DFT results

The (110) surface of Ag2CdSnSe2S2 (C2, no. 5) was studied in r2SCAN meta-GGA, where its surface energy equals 0.3 J/m2.
Mg7Pt2Au2 intermetallic (Imm2, no. 44) was studied in r2SCAN meta-GGA, where its width of the hyperbolic range of photon energy equals 0.00 eV, its chroma C* equals 3, its lightness L* equals 86, its redness a* equals 3, its yellowness b* equals 1 and its least plasma energy over polarisations equals 4.82 eV.
Cd3PI3 (Cmc21, no. 36) was studied in r2SCAN meta-GGA, where its net magnetic moment equals 0.0 μB/atom.
Within HSE06 hybrid DFT, TiSn4O10 (titanium tin oxide) (P42/mnm, no. 136) is found to have a formation energy of -2.0 eV/atom.
Within Boltzmann equation in r²SCAN, chalcopyrite zinc silicon diarsenide is found to have a ratio of the best direction's lattice thermal conductivity to the worst's at 300 K by the Boltzmann equation in r2SCAN of 1.08, a lattice thermal conductivity in its worst direction at 300 K by the Boltzmann equation in r2SCAN of 20.80 W/(m K), a mean width of the phonons, as a share of their frequency, in r2SCAN at 300 K of 0.5 % and a mean lattice thermal conductivity at 300 K by the Boltzmann equation in r2SCAN of 21.98 W/(m K). Measurements on it find a thermal conductivity of 0.14 W/(cm K) (300 K).
Within r²SCAN+D4, the (010) surface of Si2Te (Cmcm, no. 63) is found to have a work function of 4.1 eV.
BaAl2O(BO3)2 (R32, no. 155) was studied in r²SCAN0, where its static dielectric constant equals 6.
Within r2SCAN meta-GGA, ZrGe2O6 (P-31m) is found to have a bulk modulus of 233 GPa.